According to optB88-vdW, I on the Te site in GaSiTe4 (I-4, no. 82) (substitution level 1/20) (remark: doubtful: it includes the strain energy of another functional's geometry) has a substitution energy of -0.77 eV.
According to r2SCAN+rVV10, Cl on the Se site (site 2 of 3) in ZrPt2S3Se3 (P3m1, no. 156) (substitution level 1/12) has a substitution energy of 0.58 eV.
According to r2SCAN, Zn substituting for Si in TaNiSi (R-3m) (1 in 8) has a substitution energy of 1.03 eV.
At the mBEEF level, Zn on the Al site (next to 12 Al) in AgCu2Al4 (R-3m, no. 166) (substitution level 1/16) (remark: doubtful: it includes the strain energy of another functional's geometry) shows a substitution energy of 0.01 eV.
According to WC, Te substituting for I in SrHOI (P63mc) (1 in 8) (remark: doubtful: it includes the strain energy of another functional's geometry) has a substitution energy of 2.35 eV.
At the r2SCAN level, Fe on the Cu site in Au3Cu2 (I4/mmm, no. 139) (substitution level 1/10) shows a substitution energy of 0.56 eV.
According to r2SCAN, Cu substituting for Au in BaAgAuS2 (C2/m) (1 in 6) has a substitution energy of -0.13 eV.
According to HSE06, Al on the Zn site in Sr4Zn (Pm-3m, no. 221) (substitution level 1/8) has a substitution energy of 0.26 eV.
According to PBEsol, Zr on the Hf site (site 1 of 4) in TiHf4NbC6 (P3m1, no. 156) (substitution level 1/16) has a substitution energy of 0.19 eV.
According to WC, Ga on the Sn site (next to 4 S and 2 Te) in Sn3PtS6Te2 (Cm, no. 8) (substitution level 1/12) (remark: doubtful: it includes the strain energy of another functional's geometry) has a substitution energy of -0.06 eV.
At the HSE06 level, Fe on the Rh site (site 2 of 2) in RhSi3As2 (P1, no. 1) (substitution level 1/6) shows a substitution energy of 2.75 eV.
According to LDA, W on the Sc site in B2 ScCo (substitution level 1/16) (remark: doubtful: it includes the strain energy of another functional's geometry) has a substitution energy of 1.04 eV.
According to PBEsol, Al substituting for Sn in La9ScSn2 (P4/mmm) (1 in 4) has a substitution energy of 1.28 eV.
According to optB88-vdW, Au on the Cu site in IrCoCuSi (F-43m, no. 216) (substitution level 1/8) (remark: doubtful: it includes the strain energy of another functional's geometry) has a substitution energy of 1.79 eV.
According to PET-OMAD-S (machine-learned potential), Pb on the In site in CaYAgIn (F-43m, no. 216) (substitution level 1/8) has a substitution energy of -0.39 eV.
According to PBEsol, Si on the Bi site in Ba2LuBiO6 (C2/m, no. 12) (substitution level 1/4) has a substitution energy of -3.05 eV.
According to HSE06+D3(BJ), Si on the As site (site 1 of 5) in As5Te7I (P1, no. 1) (substitution level 1/10) has a substitution energy of 0.51 eV.
At the r2SCAN level, Pt on the Ni site in Li2NiO6I (R3, no. 146) (substitution level 1/4) (remark: doubtful) shows a substitution energy of -0.54 eV.
According to optB88-vdW, As on the Bi site in Ca4Bi2O (I4/mmm, no. 139) (substitution level 1/10) (remark: doubtful: it includes the strain energy of another functional's geometry) has a substitution energy of -0.65 eV.
At the r2SCAN+D3(BJ) level, Ba on the Ca site (18-fold site) in Ca3Mg7In4 (P-1, no. 2) (substitution level 1/6) shows a substitution energy of -0.08 eV.
At the BEEF-vdW level, Sn substituting for As in Pt5GaAs (P4/mmm) (1 in 4) (remark: doubtful: it includes the strain energy of another functional's geometry) shows a substitution energy of 0.01 eV.
At the r2SCAN level, Ga on the Zn site in Sc2RuZn4 (P4/nmm, no. 129) (substitution level 1/16) shows a substitution energy of -0.37 eV.
At the r2SCAN+D3(BJ) level, S on the N site in Nb5C4N (R-3m, no. 166) (substitution level 1/4) (remark: doubtful: it includes the strain energy of another functional's geometry) shows a substitution energy of 1.30 eV.
At the r2SCAN level, Mn on the Bi site (site 2 of 2) in Ba8Bi5Te (I-4, no. 82) (substitution level 1/10) shows a substitution energy of 3.24 eV.